DFT results

Sc2PBi (R-3m, No. 166), neutral point defect H_i, 28-atom supercell / r2SCAN+D3(BJ)-ATM / electronic DOS in a window of about ±0.4 eV centered on the Fermi energy: 0.317 states/eV per atom
HfTi4Te10 (P-3m1), neutral Te vacancy (site 5 of 5), 45-atom cell / mBEEF / electronic DOS in a window of about ±0.4 eV centered on the Fermi energy: 0.506 states/eV per atom
Bi2Te3-type In2Te3, point defect Ge_In, 1-in-14 replacement / rVV10 / substitution energy: 0.46 eV
SnRu8Ti4Ge3 (Pm-3m, No. 221) / HSE06 hybrid DFT / calculated band gap Eg: 0.77 eV
K2HSBr (P21/m) / MACE-MPA-0 (machine-learned potential) (remark: without LO-TO splitting) / maximum zone-center phonon frequency (no LO-TO splitting): 2509 cm^-1
ZrMgLi2Se4 (P2/m, No. 10) / DFT (PBEsol) / bulk modulus K: 48 GPa
MoVSb4 (Cm, No. 8), point defect Nb_Mo, 1-in-6 replacement / DFT (PBEsol) / electronic DOS in a window of about ±0.4 eV centered on the Fermi energy: 0.497 states/eV per atom
TaN (I4_1md, No. 109) / DD-RSH-CAM / calculated largest Eg near the Fermi energy: 0.902 eV / calculated HOMO-LUMO energy gap ΔEHL: 0.902 eV [measured: TaN (ε, hexagonal B35): band gap 0 eV (a metal, no gap)]
NaSrRhF6 (P312), neutral F vacancy, 27-atom cell / r2SCAN meta-GGA / total spin magnetic moment of the cell: 1 μ_B / maximum local spin moment: 0.666 μ_B
ScZr2Zn6, (10-10) film, about 13 Å thick ({11-20} on the underlying hexagonal axes), with Mg for the outermost Zn / HSE06 hybrid DFT / calculated band gap Eg: 0.00 eV
Zn3MgSTe3 (Amm2, No. 38) / AM05 / calculated band gap Eg: 0.46 eV
Sc3FeGa3Sn2 (P-62m) / r2SCAN+rVV10 / enthalpy of formation: -0.51 eV/atom